Simulation summary

PBEsol predicts that Ce-alloyed SrZrO3 perovskite with 1 Ce on the Zr sublattice per 8 formula units (P-1, cell relaxed at zero pressure, pseudocubic frame with a ≤ b ≤ c) (remark: the same calculation in r2SCAN+rVV10 missed its lab check) has a soft-mode frequency (E ∥ a) of 109 cm^-1, a soft TO mode frequency for E ∥ b of 146 cm^-1, a frequency of the c-polarised soft phonon of 145 cm^-1, a soft-mode fraction of the ionic dielectric tensor component ε_ion,aa of 0.14, a relative weight of the soft mode in the phonon part of the permittivity (E ∥ b) of 0.16 and a fractional soft-mode contribution to ε_ion along c of 0.17. r2SCAN+rVV10 predicts that a perovskite superlattice with SrTiO3 and SrZrO3 layered parallel to the (110) plane (period of 3 + 1 cation layers, stress-free P21 structure, a ≤ b in pseudocubic notation) (remark: this method missed its lab check; the cell is polar, so this may be a frozen ferroelectric's response; omits the quantum motion that keeps real SrTiO3 non-polar) has a soft-mode frequency (E ∥ a) of 129 cm^-1, a soft TO mode frequency for E ∥ b of 129 cm^-1, a frequency of the c-polarised soft phonon of 140 cm^-1, a soft-mode fraction of the ionic dielectric tensor component ε_ion,aa of 0.34, a relative weight of the soft mode in the phonon part of the permittivity (E ∥ b) of 0.17 and a fractional soft-mode contribution to ε_ion along c of 0.21. r2SCAN+rVV10 gives perovskite BaZrO3 with 1 Si for Zr in 8 formula units (stress-free, space group Cm, pseudocubic axes a ≤ b ≤ c) (remark: this method missed its lab check; functionals disagree on how polar it is; the cell is polar, so this may be a frozen ferroelectric's response; its symmetry isn't settled) a soft-mode frequency (E ∥ a) of 119 cm^-1, a soft TO mode frequency for E ∥ b of 119 cm^-1, a frequency of the c-polarised soft phonon of 119 cm^-1, a soft-mode fraction of the ionic dielectric tensor component ε_ion,aa of 0.15, a relative weight of the soft mode in the phonon part of the permittivity (E ∥ b) of 0.15 and a fractional soft-mode contribution to ε_ion along c of 0.20.